{"compound": "gas-phase reaction e + MoSCl₄ → MoCl₄ + S⁺ + 2e", "method": "ωB97M-V//ωB97X-D3(BJ)", "remark": "not checked against measurements; unsure, as CCSD(T) disagrees", "reaction threshold energy from thermochemistry at 0 K [eV]": 12.81}
{"compound": "gas-phase DEA channel W(CO)₅(PH₃) + e⁻ → W(CO)₅⁻ + PH₃", "method": "B2GP-PLYP-D3(BJ)//ωB97X-D3(BJ)", "remark": "not checked against measurements", "reaction threshold energy from thermochemistry at 0 K [eV]": -0.28}
{"compound": "gas-phase dissociative electron attachment e⁻ + SnH2(OMe) → SnH2⁻ + OCH3", "method": "ωB97M-V//ωB97X-D3(BJ)", "remark": "not checked against measurements", "reaction threshold energy from thermochemistry at 0 K [eV]": 0.98}
{"compound": "gas-phase ion-pair dissociation e⁻ + WO₂H → WO₂⁺ + H⁻ + e⁻", "method": "PBE0-D3(BJ)//ωB97X-D3(BJ)", "remark": "not checked against measurements", "reaction threshold energy from thermochemistry at 0 K [eV]": 11.41}
{"compound": "the gas-phase ion-pair formation e⁻ + P(O)H → PO⁺ + H⁻ + e⁻", "method": "CCSD(T)//ωB97X-D3(BJ)", "remark": "not checked against measurements", "reaction threshold energy from thermochemistry at 0 K [eV]": 10.43}
{"compound": "the gas-phase dissociative ionization e⁻ + Ta(NtBu) → Ta⁺ + NtBu + 2 e⁻", "method": "PBE0-D3(BJ)//ωB97X-D3(BJ)", "remark": "not checked against measurements; an atom's spin-orbit lowering may be too small", "reaction threshold energy from thermochemistry at 0 K [eV]": 13.08}
{"compound": "reaction POBr₃(g) + e⁻ → PBr₃(g) + O⁻(g)", "method": "B2GP-PLYP-D3(BJ)//ωB97X-D3(BJ)", "remark": "not checked against measurements", "reaction threshold energy from thermochemistry at 0 K [eV]": 3.68}
{"compound": "gas-phase dissociative ionization e⁻ + Si(OH)(OEt) → Si(OEt)⁺ + OH + 2 e⁻", "method": "PBE0-D3(BJ)//ωB97X-D3(BJ)", "remark": "not checked against measurements", "reaction threshold energy from thermochemistry at 0 K [eV]": 11.35}
{"compound": "gas-phase ion-pair formation e⁻ + TiF3(NMe2) → TiF3⁻ + NMe2⁺ + e⁻", "method": "ωB97M-V//ωB97X-D3(BJ)", "remark": "not checked against measurements; a ground state's spin is unsure; the ion is taken intact, though it has a lower isomer", "reaction threshold energy from thermochemistry at 0 K [eV]": 10.77}
{"compound": "gas-phase dissociative electron attachment e⁻ + BaMe2 → BaMe + CH3⁻", "method": "B2GP-PLYP-D3(BJ)//ωB97X-D3(BJ)", "remark": "not checked against measurements", "reaction threshold energy from thermochemistry at 0 K [eV]": 1.96}
{"compound": "production of SiH₃O⁻ plus SiCl by dissociative attachment of a free electron to vapor-phase SiCl(OSiH₃)", "method": "CCSD(T)//ωB97X-D3(BJ)", "remark": "not checked against measurements", "reaction threshold energy from thermochemistry at 0 K [eV]": 2.27}
{"compound": "gas-phase dissociative electron attachment e⁻ + Ir(EtCp)(CO) → Ir(CO) + EtCp⁻", "method": "PBE0-D3(BJ)//ωB97X-D3(BJ)", "remark": "not checked against measurements; a ground state's spin is unsure", "reaction threshold energy from thermochemistry at 0 K [eV]": 1.63}